Simulation summary

Q: What does SevenNet-l3i5 (machine-learned potential) give for N4VW3 [Fmm2, orthorhombic]?
A: The volume per atom is 10.1 Å³ per atom.

Task: estimate the PET-OMat-S (machine-learned potential) result for MgY2Ag [Amm2].
Answer: arithmetic mean of the Voigt and Reuss shear moduli 13.96 GPa, aggregate Young's modulus Y (VRH) 38.00 GPa, relative energy E_rel (reference: P4/mmm structure) 74.89 meV/atom, Poisson's ratio (Voigt–Reuss–Hill average) 0.361, polycrystalline longitudinal sound velocity 3.613 km/s and speed of sound (shear waves, polycrystal) 1.684 km/s

Q: What does GGA-PBEsol give for Cs2O8S2Sr [R-3m, rhombohedral]?
A: The computed energy band gap is 5.76 eV.

Q: What does EAM (force field) give for Al5Fe4Ni [P4/mmm, tetragonal]?
A: The B0 is 83 GPa.

Task: estimate the GGA-PBEsol result for Ag2BiO4Sb [C2, monoclinic] (keeping the K2BiSbO4 lattice) (remark: without LO-TO splitting).
Answer: ω_max(Γ) 613 cm^-1

Q: What does mBJ give for Ga2SnGeO7 [Cm] (on the lattice of In2SnGeO7) (remark: doubtful)?
A: The harmonic mean of the directional hole effective masses is 2.683 m_0.

Task: estimate the r²SCAN result for IrZn3Zr4 [Pmmm, orthorhombic] (remark: doubtful: it relaxed to a cell whose proportions differ from the given one's by over 8%).
Answer: minimum optical phonon frequency ω_min at the Γ point (imaginary modes negative) 46.39 cm^-1

Q: What does r2SCAN+SOC give for Cu2La2O5 [Pbam, orthorhombic] (-1.2% biaxial strain parallel to (001))?
A: The computed energy band gap is 0.00 eV.

Task: estimate the mBJ result for BaO7Ti2Zr [C2, monoclinic] (remark: doubtful).
Answer: harmonic mean of the directional hole effective masses 4.463 m_0

Task: estimate the r²SCAN result for AsAu2Cu [P4/mmm, tetragonal].
Answer: volume per atom 16.7 Å³ per atom

Q: What does GGA-PBEsol give for BiC2LiZr4 [P-6m2, hexagonal]?
A: The electronic density of states near the Fermi level (within about 0.2 eV) is 0.580 states/eV per atom.

Task: estimate the r²SCAN result for CoCu3Pt4 [P4/mmm].
Answer: E_f -0.17 eV atom⁻¹

Task: estimate the r²SCAN result for Cl4I2K2Te [I4/m, tetragonal].
Answer: electron effective mass 0.72 m_0

Q: What does r²SCAN give for PbZn8 [I4/mmm, tetragonal]?
A: The ρ_calc is 8.167 g/cm³, the mean NN distance is 2.635 Å, the unit cell dimension a is 8.584 Å, the c is 4.030 Å and the average Zn-site bond length (12 nearest neighbors) is 2.845 Å.

Task: estimate the GGA-PBEsol result for Al4Zr3 [Immm, orthorhombic].
Answer: volume per atom 18.6 Å³ per atom

Q: What does optB88-vdW give for As6Ga4In3Sb [Cm, monoclinic] (-2% biaxial strain parallel to (001))?
A: The computed energy band gap is 0.00 eV.